hexagonal KPbBiF6 in P-6 | PBE | theoretical density 6.67 g/cc | E_compound − E_competing phases 14 meV per atom | cohesive energy (E_coh) 3.98 eV/atom
trigonal silver bismuth sulfide in P3_121 | HSE06 | calculated direct gap E_g^dir 1.85 eV
tetragonal ordered K0.5Li0.5MgAs in P4/nmm | r2SCAN+rVV10 | magnetic moment 0.0 μB per atom
Sb2TeSe2 in R-3m | r2SCAN+D4 | magnetic moment 0.0 μB per atom
cubic Ti3Ni20Si6 in Fm-3m | r²SCAN | magnetic moment 0.0 μB per atom
hexagonal Pa2CoP2 in P6_3/mmc | r²SCAN | theoretical density 10.40 g/cc | E_compound − E_competing phases -9 meV per atom | cohesive energy (E_coh) 6.10 eV/atom | density of states at the Fermi energy 0.92 per eV per atom
NaCu3S2 in P-42m, compare: mixture | LDA | LDA equilibrium volume 19.34 Å^3/atom | LDA-calculated formation enthalpy ΔH_f at 0 K -0.364 eV/atom
monoclinic LiMn2F6 in P2_1/c | PBE | maximum atomic magnetic moment μ_max 3.71 μB | spontaneous magnetization 0.97 T | magnitude of the spin polarisation P at the Fermi energy 100 % | energy of the lowest non-ferromagnetic order relative to the ferromagnetic state 0.2 meV per magnetic atom
hexagonal Na3Mn2Sn2 in P6/mmm, double counting: fixed, kelvin: 600 | PBEsol+DMFT at 600 K with a fixed double counting | relative DMFT spectral weight of the magnetic ions at the poorer gap edge (taken as 0 for no gap or a gap set by a wide band) 0.0 %
tetragonal lead bismuth oxybromide in P4/mmm | r2SCAN+rVV10 | E_compound − E_competing phases 16 meV per atom
PtGeF6 in R-3 | r²SCAN | maximum atomic magnetic moment μ_max 1.39 μB | spontaneous magnetization 0.00 T | energy of the lowest non-ferromagnetic order relative to the ferromagnetic state -4 meV per magnetic atom
vacancy-ordered double perovskite Rb2ZrI6 in Fm-3m | r2SCAN+rVV10 | theoretical density 4.48 g/cc | cohesive energy (E_coh) 3.21 eV/atom